Computed values

RuFeIr3, (001)-cut slab, ~10 Å thick, indexed on the ordered crystal's axes, outermost Ir replaced by Pd / PBEsol+DMFT / largest lasting moment of a d shell in the paramagnet 1.165 μB / largest instantaneous moment of a d shell 2.156 μB / mass enhancement of the quasiparticles 1.620
Ni9Zn2Sb (P4/mmm), neutral v_Sb, calculated in a cell of 48 atoms / PBEsol+DMFT / largest lasting moment of a d shell in the paramagnet 0.278 μB / largest instantaneous moment of a d shell 1.008 μB
MgCrGaS4 (Imma), neutral v_Cr, calculated in a cell of 28 atoms / PBEsol+DMFT / largest lasting moment of a d shell in the paramagnet 3.147 μB / largest instantaneous moment of a d shell 3.358 μB
C2A (Ima2), Co_Ca, site fraction 1/8 / PBEsol+DMFT / largest lasting moment of a d shell in the paramagnet 2.911 μB / largest instantaneous moment of a d shell 2.928 μB
MnCo2Al3 (P4/mmm), neutral Mn-on-Co antisite, 24-atom cell / PBEsol+DMFT / largest lasting moment of a d shell in the paramagnet 2.117 μB / largest instantaneous moment of a d shell 2.661 μB
V2Pd (P4/nmm), neutral V-on-Pd antisite, 24-atom cell / PBEsol+DMFT / largest lasting moment of a d shell in the paramagnet 1.353 μB / largest instantaneous moment of a d shell 2.316 μB
trilayer nickelate La-438, Cu_Ni (site 2 of 2), site fraction 1/6 / PBEsol+DMFT / largest lasting moment of a d shell in the paramagnet 0.742 μB / largest instantaneous moment of a d shell 1.045 μB
Ta3NiS6 (P6322), Sn_Ni, site fraction 1/4 / PBEsol+DMFT / largest lasting moment of a d shell in the paramagnet 0.506 μB / largest instantaneous moment of a d shell 1.093 μB
RuRhCoAl (P3m1) / PBEsol+DMFT / largest lasting moment of a d shell in the paramagnet 1.128 μB / largest instantaneous moment of a d shell 1.780 μB / mass enhancement of the quasiparticles 2.161
SrRuCoO6 (P312), neutral Ru interstitial, 27-atom cell / PBEsol+DMFT / largest lasting moment of a d shell in the paramagnet 2.411 μB / largest instantaneous moment of a d shell 2.714 μB
BaMnZnSe3 (Cmcm), Sb substituting for Se (6-fold site), 1 in 18 / PBEsol+DMFT (remark: not the ground state) / largest lasting moment of a d shell in the paramagnet 4.830 μB / largest instantaneous moment of a d shell 4.847 μB
Zr2CrWTa4C8 (P-1) / PBEsol+DMFT / largest lasting moment of a d shell in the paramagnet 1.614 μB / largest instantaneous moment of a d shell 2.419 μB / mass enhancement of the quasiparticles 2.302
FeCo3Al2 (P4/mmm) / PBEsol+DMFT / largest lasting moment of a d shell in the paramagnet 2.518 μB / largest instantaneous moment of a d shell 2.744 μB
FeCoPt (I4mm), (100)-oriented surface, film thickness 5.3 Å / PBEsol+DMFT / largest lasting moment of a d shell in the paramagnet 2.748 μB / largest instantaneous moment of a d shell 2.915 μB
cubic perovskite BaMoO3 (Pm-3m) / PBEsol+DMFT / largest lasting moment of a d shell in the paramagnet 0.493 μB / largest instantaneous moment of a d shell 1.792 μB
PdV2Te6 (C2/m) / PBEsol+DMFT / largest lasting moment of a d shell in the paramagnet 1.367 μB / largest instantaneous moment of a d shell 2.255 μB / mass enhancement of the quasiparticles 2.297
NaBTiO4 (I-4), (100)-oriented surface, film thickness 4.9 Å / PBEsol+DMFT / largest lasting moment of a d shell in the paramagnet 0.000 μB / largest instantaneous moment of a d shell 1.208 μB
1T-VSe2 (P-3m1), Te substituting for Se, 1 in 18 / PBEsol+DMFT / largest lasting moment of a d shell in the paramagnet 0.810 μB / largest instantaneous moment of a d shell 2.015 μB
Mo3Ru (Pm-3n), Co_Ru, 12.5% Co doping / PBEsol+DMFT / largest lasting moment of a d shell in the paramagnet 0.552 μB / largest instantaneous moment of a d shell 1.771 μB
Rh4Co (C2/m), (001) surface, 11.2 Å film / PBEsol+DMFT / largest lasting moment of a d shell in the paramagnet 1.082 μB / largest instantaneous moment of a d shell 1.771 μB / mass enhancement of the quasiparticles 1.777
Zr3CrAl2C2 (P3m1), neutral Al_Zr (site 1 of 3), calculated in a cell of 32 atoms / PBEsol+DMFT / largest lasting moment of a d shell in the paramagnet 1.198 μB / largest instantaneous moment of a d shell 2.315 μB
ZrTi3Zn8 (P3m1), neutral v_Ti (next to 3 Ti, 12 Zn and 1 Zr), calculated in a cell of 36 atoms / PBEsol+DMFT / largest lasting moment of a d shell in the paramagnet 0.931 μB / largest instantaneous moment of a d shell 1.903 μB
manganese aluminium boride MAB phase, W_Mn, site fraction 1/10 / PBEsol+DMFT / largest lasting moment of a d shell in the paramagnet 0.620 μB / largest instantaneous moment of a d shell 1.911 μB
SrTiVO5 (C2/c) / PBEsol+DMFT / largest lasting moment of a d shell in the paramagnet 0.929 μB / largest instantaneous moment of a d shell 1.573 μB
CoCuAl5 (R3m) / PBEsol+DMFT / largest lasting moment of a d shell in the paramagnet 0.334 μB / largest instantaneous moment of a d shell 1.389 μB / mass enhancement of the quasiparticles 1.424
MnNi5Se8 (I-4m2), Cu_Ni (6-fold site), site fraction 1/10 / PBEsol+DMFT / largest lasting moment of a d shell in the paramagnet 2.128 μB / largest instantaneous moment of a d shell 2.861 μB
Cu2CdSnTe4 (I-42m), Fe_Cu, 12.5% Fe doping / PBEsol+DMFT / largest lasting moment of a d shell in the paramagnet 2.845 μB / largest instantaneous moment of a d shell 2.913 μB
ZrRhAs (F-43m) / PBEsol+DMFT / largest lasting moment of a d shell in the paramagnet 0.023 μB / largest instantaneous moment of a d shell 1.192 μB
4H-SiC (P63mc), Ni substituting for Si (site 1 of 2), 25% Ni / PBEsol+DMFT / largest lasting moment of a d shell in the paramagnet 0.100 μB / largest instantaneous moment of a d shell 1.166 μB
Rh3Ni5 (Cmmm) / PBEsol+DMFT / largest lasting moment of a d shell in the paramagnet 0.270 μB / largest instantaneous moment of a d shell 1.273 μB / mass enhancement of the quasiparticles 1.661
inverse Heusler Mn2CoAl (F-43m), Zr substituting for Al, 1 in 8 / PBEsol+DMFT / largest lasting moment of a d shell in the paramagnet 2.570 μB / largest instantaneous moment of a d shell 2.981 μB
CrPt4PdP (P4/mmm), Ga_Pt, site fraction 1/16 / PBEsol+DMFT / largest lasting moment of a d shell in the paramagnet 4.008 μB / largest instantaneous moment of a d shell 4.150 μB